Computed values

optPBE-vdW gives ScTiCo2 (110) (space group Fm-3m, cubic) (thickness t = 8.5 Å) a net spin moment of 0.00 Bohr magnetons per atom.
HSE06 gives NbRu3Co2Al4 (110) (space group P4mm, tetragonal) (thickness t = 4.2 Å) a net spin moment of 0.24 Bohr magnetons per atom.
PBEsol+SOC gives the (100) surface of ZrMn2P2 (space group I4/mmm) (3.8 Å film) a net spin moment of 0.24 Bohr magnetons per atom.
HSE03 gives Mn2Fe4CoPd5 (space group Pmm2, orthorhombic) (remark: not the ground state) a net spin moment of 2.04 Bohr magnetons per atom.
r2SCAN gives L12 MnPd3 (111) (thickness t = 4.4 Å) a net spin moment of 1.26 Bohr magnetons per atom.
PBEsol predicts that Co2PtNi8 (space group C2/m, monoclinic) has a net spin moment of 0.80 Bohr magnetons per atom.
PBEsol predicts that Zr6TiV3Ag2 (space group I4mm, tetragonal) (remark: doubtful) has a net spin moment of 0.04 Bohr magnetons per atom.
HSE06 predicts that a (11-20)-oriented film of CsReCl6 (around 14 Å in thickness, indices relative to the ordered structure's axes, outermost Cl exchanged for Br) has a net spin moment of 0.25 Bohr magnetons per atom.